DFT results

With r²SCAN + Landauer transport, we obtain for C at the Σ7 (321)[-111] symmetric tilt grain boundary in fcc Rh (interstitial, 3.7 solute atoms per nm²) (remark: this method missed its lab check on pure metals' clean boundaries; may not be converged) a specific resistance added to the clean boundary's of -0.003 fΩ m², a specific resistance of 0.500 fΩ m², a mean electron reflection probability of 53.6 % and a Landauer conductance per area of 1.072 ×10¹⁵ S/m².

Calculations on interstitial N at the (011) twin boundary of C54-TiSi2 (3.53 solute atoms per nm², with a the shortest axis and c the longest) with r²SCAN + Landauer transport (remark: this method missed its lab check on pure metals' clean boundaries) yield a specific resistance added to the clean boundary's of 0.783 fΩ m², a specific resistance of 1.61 fΩ m², a mean electron reflection probability of 49.6 % and a Landauer conductance per area of 0.3086 ×10¹⁵ S/m².

With PBEsol + Landauer transport, we obtain for Cu on the Sc site at the Σ5 (210)[001] symmetric tilt grain boundary of L1_2 Al3Sc (0.89 solute atoms per nm²) (remark: the same calculation in r2SCAN missed its lab check on pure metals' clean boundaries; may not be converged) a specific resistance added to the clean boundary's of 0.19 fΩ m², a specific resistance of 1.67 fΩ m², a mean electron reflection probability of 49.1 % and a Landauer conductance per area of 0.2944 ×10¹⁵ S/m².

Calculations on asymmetric Σ33 CSL boundary in bcc Mo with interstitial O, planes (-2 -13 5)/(-3 -3 2), misorientation 33.6° (site ranked 37 of 90 from the most stable by a learned potential, 0.72 solute atoms per nm²) with LAK + Landauer transport (remark: the same calculation in r2SCAN missed its lab check on pure metals' clean boundaries) yield a specific resistance added to the clean boundary's of 0.113 fΩ m², a specific resistance of 0.999 fΩ m², a mean electron reflection probability (incident from the (-2 -13 5) grain) of 54.2 %, a mean electron reflection probability (incident from the (-3 -3 2) grain) of 53.7 % and a Landauer conductance per area of 0.5400 ×10¹⁵ S/m².

Calculations on interstitial F at the Σ9 (221)[1-10] symmetric tilt grain boundary in fluorite CoSi2 (2.36 solute atoms per nm²) with LAK + Landauer transport (remark: the same calculation in r2SCAN missed its lab check on pure metals' clean boundaries; the solute changed the boundary's structure; may not be converged) yield a specific resistance added to the clean boundary's of 0.030 fΩ m², a specific resistance of 2.09 fΩ m², a mean electron reflection probability of 62.8 % and a Landauer conductance per area of 0.3004 ×10¹⁵ S/m².

Calculations on Mo segregated to the Σ7 (21-30)[0001] symmetric tilt GB in hexagonal close-packed Ru (substituting for Ru, 1.64 solute atoms per nm²) with r²SCAN + Landauer transport (remark: this method missed its lab check on pure metals' clean boundaries; may not be converged) yield a specific resistance added to the clean boundary's of 0.034 fΩ m², a specific resistance of 0.610 fΩ m², a mean electron reflection probability of 47.2 % and a Landauer conductance per area of 0.7743 ×10¹⁵ S/m².

Calculations on nickel incorporated on the aluminum sublattice at the Σ5 (210) symmetric tilt grain boundary about [001] in CsCl-type NiAl (2.73 solute atoms per nm²) with PBEsol + Landauer transport (remark: the same calculation in r2SCAN missed its lab check on pure metals' clean boundaries; may not be converged) yield a specific resistance added to the clean boundary's of 0.179 fΩ m², a specific resistance of 0.962 fΩ m², a mean electron reflection probability of 49.6 % and a Landauer conductance per area of 0.5155 ×10¹⁵ S/m².

With LAK + Landauer transport, we obtain for Mo_Ru substitution at the Σ3 (112)[1-10] STGB in CsCl-type RuAl (1.15 solute atoms per nm²) (remark: the same calculation in r2SCAN missed its lab check on pure metals' clean boundaries; may not be converged) a specific resistance added to the clean boundary's of 0.152 fΩ m², a specific resistance of 0.849 fΩ m², a mean electron reflection probability of 53.7 % and a Landauer conductance per area of 0.6320 ×10¹⁵ S/m².

Calculations on Cl at the Σ11 (113)[1-10] STGB in fcc Cu (substituting for Cu, 4.72 solute atoms per nm²) with LAK + Landauer transport (remark: the same calculation in r2SCAN missed its lab check on pure metals' clean boundaries; may not be converged) yield a specific resistance added to the clean boundary's of 0.835 fΩ m², a specific resistance of 0.902 fΩ m², a mean electron reflection probability of 50.5 % and a Landauer conductance per area of 0.5600 ×10¹⁵ S/m².

Calculations on O interstitial at the asymmetric Σ75 (3 -4 0)/(2 -11 10) grain boundary in bcc W (52.2°) (site ranked 83 of 117 from the most stable by a learned potential, 0.66 solute atoms per nm²) with LAK + Landauer transport (remark: the same calculation in r2SCAN missed its lab check on pure metals' clean boundaries) yield a specific resistance added to the clean boundary's of -0.020 fΩ m², a specific resistance of 1.99 fΩ m², a mean electron reflection probability (incident from the (3 -4 0) grain) of 58.6 %, a mean electron reflection probability (incident from the (2 -11 10) grain) of 58.3 % and a Landauer conductance per area of 0.2944 ×10¹⁵ S/m².

Calculations on S at the asymmetric 60° grain boundary (-9 3 4)/(-5 -1 20) in C11b MoSi2 (lowest arrangement found, 3.32 solute atoms per nm²) with LAK + Landauer transport (remark: the same calculation in r2SCAN missed its lab check on pure metals' clean boundaries; the solute changed the boundary's structure; a lower structure may exist; sensitive to the cell, as the crystal has few channels; may not be converged) yield a specific resistance added to the clean boundary's of 28.5 fΩ m², a specific resistance of 54.6 fΩ m², a mean electron reflection probability (incident from the (-9 3 4) grain) of 85.1 %, a mean electron reflection probability (incident from the (-5 -1 20) grain) of 87.0 % and a Landauer conductance per area of 0.01575 ×10¹⁵ S/m².

With LAK + Landauer transport, we obtain for the θ-CuAl2 (101)[010] symmetric tilt grain boundary with Al replacing Cu (4.34 solute atoms per nm²) (remark: the same calculation in r2SCAN missed its lab check on pure metals' clean boundaries; a lower structure of the clean boundary exists; the solute hardly binds there; the solute's site lies off the boundary plane; the solute changed the boundary's structure; may not be converged) a specific resistance added to the clean boundary's of 0.205 fΩ m², a specific resistance of 0.882 fΩ m², a mean electron reflection probability of 45.8 % and a Landauer conductance per area of 0.5188 ×10¹⁵ S/m².

Calculations on Zn segregated at the fcc Ir Σ5 (210)[001] symmetric tilt GB (substituting for Ir, 6.05 solute atoms per nm²) with PBEsol+SOC + Landauer transport (remark: the same calculation in r2SCAN missed its lab check on pure metals' clean boundaries; may not be converged) yield a specific resistance added to the clean boundary's of 0.461 fΩ m², a specific resistance of 0.958 fΩ m², a mean electron reflection probability of 65.2 % and a Landauer conductance per area of 0.6809 ×10¹⁵ S/m².

Calculations on H_i at the (011) twin boundary in NiSi (MnP structure) (3.01 solute atoms per nm²) with LAK + Landauer transport (remark: the same calculation in r2SCAN missed its lab check on pure metals' clean boundaries; may not be converged) yield a specific resistance added to the clean boundary's of 0.1 fΩ m², a specific resistance of 1.99 fΩ m², a mean electron reflection probability of 52.7 % and a Landauer conductance per area of 0.2648 ×10¹⁵ S/m².